{"formula": "Rh(acac)3 adsorbed on Rh(111) precovered with 0.6 acac per nm²", "case": "1.57 nm² cell, acac: acetylacetonate", "xc": "optB88-vdW//rev-vdW-DF2", "remark": "the same calculation in rev-vdW-DF2 missed its lab check on clean surfaces", "adsorption energy E_ads (negative = bound) [eV]": -2.65, "change in adsorption energy relative to the clean surface (positive = weaker binding) [eV]": -0.13}
{"formula": "the reaction Al(acac)(CH3)* → Al(CH3)* + acac* on Al/Ni-terminated NiAl(110)", "case": "acac: acetylacetonate", "xc": "rev-vdW-DF2", "remark": "this method missed its lab check; DFT didn't follow the whole path", "activation energy from the adsorbed reactant [eV]": 0.96}
{"formula": "Ru(C6H6)* on Ru(10-11)", "xc": "optB88-vdW//rev-vdW-DF2", "remark": "the same calculation in rev-vdW-DF2 missed its lab check", "formation energy w.r.t. Ru(s) + CH4(g) + H2(g) [eV]": 5.03}
{"formula": "gaseous WH3⁻", "case": "quintet, anion of: tungsten trihydride", "xc": "PBE0-D3(BJ)//ωB97X-D3(BJ)", "relative electronic energy of the triplet (quintet = 0) [eV]": 0.62}
{"formula": "substitutional N on the S site in freestanding GaS monolayer", "xc": "rev-vdW-DF2", "remark": "a lower bound, as the guest's own compounds aren't counted; not checked against measurements", "neutral dopant formation energy in Ga-rich conditions with N2(g) as the N reference [eV]": 0.93, "neutral dopant formation energy in S-rich conditions with N2(g) as the N reference [eV]": 2.21}
{"formula": "OH-covered a-SiO2 with 4.1 OH nm⁻²", "case": "reaction O-H* + SiMe3(NC4H8) → O-SiMe2(NC4H8)* + CH4 (first ligand exchange), 1.45 nm² cell", "xc": "HSE06-D3(BJ)//r2SCAN+rVV10", "remark": "r2SCAN+rVV10 missed its lab check on barriers; a barrierless path may exist; one patch of a glass that a learned potential made; the reference surface relaxed to a lower form", "transition-state energy relative to the adsorbed state [eV]": 1.64, "relative energy of the transition state (zero = separated reactants) [eV]": 0.42, "reverse activation energy from the adsorbed products [eV]": 2.35}
{"formula": "clean TiN(100)", "case": "reaction WOCl4 → WOCl3* + Cl*, 1.16 nm² cell", "xc": "optB88-vdW//r2SCAN+rVV10", "remark": "r2SCAN+rVV10 missed its lab check on barriers", "ΔE‡ (from the adsorbed state) [eV]": 0.69, "ΔETS (vs. separated reactants) [eV]": -3.93}
{"formula": "GeH4 adsorbed on the clean Mo(110) surface", "case": "coverage 0.89 per nm², reacted: split into GeH (on Mo) and 3 × H (on Mo), 3 Ge-H bonds opened", "xc": "r2SCAN+rVV10", "q_Bader(adsorbate), summed over its original atoms [e]": -1.87, "change in surface work function due to the adsorbate [eV]": -0.03}
{"formula": "Br adsorbed on clean Ag(100), coverage 12.0 nm⁻²", "case": "1.33 nm² cell", "xc": "r2SCAN+rVV10", "remark": "a rebuilt layer, which a real surface needn't reach; from a provisional projection", "mean Br-Ag ICOHP for added Br bonded to 4 Ag [eV]": -0.90, "avg. Br-Ag bond order from ICOBI, added Br on 4 Ag": 0.16}
{"formula": "gas-phase electron-impact dissociative ionization ReO3H + e⁻ → H⁺ + ReO3 + 2e⁻", "xc": "PBE0-D3(BJ)//ωB97X-D3(BJ)", "remark": "not checked against measurements", "thermodynamic threshold energy at 0 K [eV]": 17.02}
{"formula": "Al-terminated RuAl(100) slab carrying adsorbed Ru(CH3C(O)CC(CH3)O)", "xc": "rev-vdW-DF2", "minimum bond length from adsorbed-species ruthenium to surface aluminum [Å]": 2.36, "d_min(Ru_ads-Ru_surf) [Å]": 2.99, "minimum bond length from adsorbed-species oxygen to surface aluminum [Å]": 1.82, "minimum bond length from adsorbed-species carbon to surface aluminum [Å]": 2.28, "longest intra-adsorbate C-C bond length [Å]": 1.51, "maximum C-O bond length within the adsorbate [Å]": 1.33}
{"formula": "the gas-phase dissociative electron attachment e⁻ + IrBr(CO) → Ir(CO) + Br⁻", "xc": "PBE0-D3(BJ)//ωB97X-D3(BJ)", "remark": "not checked against measurements", "thermodynamic threshold energy at 0 K [eV]": -0.28}
{"formula": "TiSi2", "sg": "Fddd", "case": "Ag_Ti, rich limits set by the pure elements or spontaneous vacancies, ignoring other compounds", "xc": "RPBE on r2SCAN geometries", "remark": "not checked against measurements", "solution energy of Ag under Ti-rich conditions, relative to bulk Ag [eV]": 3.40, "solution energy of Ag under Si-rich conditions, relative to bulk Ag [eV]": 1.86}
{"formula": "single Co adatom on chlorinated monoclinic HfO2(-111), with 2.3 terminal Cl and 6.9 bridging Cl per nm²", "case": "including any reaction with the surface", "xc": "DFT-PBEsol", "remark": "the same calculation in r2SCAN+rVV10 missed its lab check; it reacts with the surface, and a lower structure may well be missing", "atomic binding energy to the surface, referenced to the atom in vacuum (positive if bound) [eV]": 2.93}
{"formula": "amorphous In-Ga-Zn oxide (In:Ga:Zn = 4:1:1)", "case": "Ga atom (bonded to 4 O; 3.74 Å from the defect) at interstitial H (charge +1; as a hydroxyl; nearest metals Zn at 2.3 Å, In at 2.6 Å, Ga at 2.7 Å, In at 2.7 Å and In at 2.9 Å)", "xc": "LAK on r2SCAN geometries", "remark": "such values missed their lab check; a learned potential made the glass; includes a lasting rearrangement of the glass", "⁷¹Ga QCC (C_Q) [MHz]": -12.7}
{"formula": "an O vacancy with added 2 F near the interface of amorphous HfO2 on amorphous In2O3", "case": "5.4 Å into the amorphous HfO2 from interface 1", "xc": "HISS", "remark": "one site in one model; a nearby site is lower; a lower state of another sort isn't counted; a lower structure may be missing; not checked against measurements", "−ΔE for the capture of 2 free F atoms, EF at the VBM of a-In2O3 [eV]": 4.36, "total detachment energy of 2 F to free atoms, Fermi level at midgap of amorphous In2O3 [eV]": 7.32, "binding energy of 2 F relative to free atoms (positive = bound), with the Fermi level at the conduction band minimum of amorphous In2O3 [eV]": 10.28}
{"formula": "amorphous ternary oxide containing indium and zinc in a mole ratio of 2 to 1", "case": "O atom (bonded to 4 In at 2.14 to 2.28 Å) (the highest in coupling of 3 such), defect-free, quenched sample 1", "xc": "DFT-r2SCAN", "remark": "such values missed their lab check; a learned potential made the glass", "¹⁷O quadrupolar coupling constant C_Q [MHz]": 3.04, "EFG tensor asymmetry": 0.12}
{"formula": "amorphous In-Ga-Zn-O (In:Ga:Zn = 1:2:1)", "case": "O atom (neighbours Ga at 1.83 Å (which has 4 O), In at 2.10 Å (6 O), In at 2.14 Å (5 O)), defect-free, quenched sample 4, 1 eV broadening, energy scale calibrated to ZnO's measured peak", "xc": "r2SCAN with a full core hole", "remark": "such values missed their lab check; a learned potential made the glass", "O K-edge absorption onset at a cross section of 0.25 Mb [eV]": 531.94, "center of gravity of the O K-edge absorption from 528 to 548 eV [eV]": 538.62, "1st peak energy in O K-XANES (of 4 peaks) [eV]": 533.3, "energy of the 2nd of 4 peaks in the O K-edge XANES [eV]": 539.4, "energy position of peak 3 of 4 in the O K-edge absorption spectrum [eV]": 543.6, "X-ray absorption peak energy Ep (O K edge, 4th of 4 peaks) [eV]": 546.3}
{"formula": "hydrogen-covered 2×1 silicon (001) surface", "case": "gain peak (mostly the Si-H stretch of SiH bonded to two Si) in the infrared difference spectrum (after less before, reacting groups only, field normal to the surface, 20 cm-1 line width) of the step H* + H* → H2(g) (with both atoms from the first of two neighbouring top atoms that aren't dimerised (SiH-H and SiH-H); each site atom also has an outer H), 2.4 nm² cell", "xc": "r2SCAN+rVV10", "remark": "not checked against measurements; this method's intensities are noisy on Si and Ge, and weak ones by twofold or more; the product may have lower forms", "gain in integrated IR intensity per cell, taken as that of one line of matching height [km/mol]": 6.2}
{"formula": "low-density a-InGaZnO4 model with ρ = 5.53 g·cm⁻³", "case": "Ga atom (neighbours O at 1.80, 1.81 and 1.85 Å; nearest metal In at 2.99 Å; 2.04 Å from the defect) at an O vacancy (charge +1; the missing O was bonded to 3 In and 1 Ga; nearest metals In at 1.8 Å, Ga at 2.0 Å, In at 2.5 Å, In at 2.6 Å and Zn at 3.2 Å)", "xc": "HSE06 on r2SCAN geometries", "remark": "not checked against measurements; a learned potential made the glass; this method's Ga and In couplings were 30 to 70% too small in two measured radicals; the isotropic part lacks core polarization; this form is never the stable one in HSE06", "isotropic component of the ⁶⁹Ga hyperfine coupling tensor [MHz]": 593, "principal ⁶⁹Ga hyperfine coupling constant of smallest magnitude [MHz]": 547, "principal ⁶⁹Ga hyperfine coupling constant of intermediate magnitude [MHz]": 551, "principal value of A(⁶⁹Ga) with the largest magnitude [MHz]": 682}
{"formula": "surface reaction SiF2I_ads → SiFI_ads + F_ads on CoSi(100), Co/Si termination", "xc": "RPBE//rev-vdW-DF2", "remark": "not checked against measurements", "reaction energy relative to isolated adsorbed species, without coadsorbate interactions [eV]": 0.55}
{"formula": "third transition state in the aqueous cleavage of the Si-N bond of SiF3-NHSiH3 (a cluster model of silicon nitride) by acetic acid", "case": "3 further explicit waters, etchant at 1 mol/L, associative path; at this point: H transfer", "xc": "ωB97M-V/SMD//B3LYP-D4", "WBI(Si–N_leaving)": 0.62, "IAO charge on the central Si atom [e]": 1.99, "intrinsic atomic orbital (IAO) charge of the departing nitrogen [e]": -1.08}
{"formula": "an O vacancy in amorphous Ga-Zn oxide (Ga:Zn = 5:1)", "case": "mean over sites", "xc": "HSE06 (relaxed in HSE06)", "remark": "a learned potential made the glass; not checked against measurements; only 4 of 32 sites gave a value; in r2SCAN it would probably ionise first at some sites", "lowest single-hop barrier (charge 0, the O about it rearrange, while its electrons stay on the same two metals) [eV]": 1.26}
{"formula": "C-type Y2O3", "case": "Sr_Y, on the 8a site with 6 O neighbours at a mean 2.28 Å", "xc": "DFT-HSE06", "remark": "a lower state may be missing; a further charge may be stable; not checked against measurements", "lower limit of the stable charge states [e]": -1}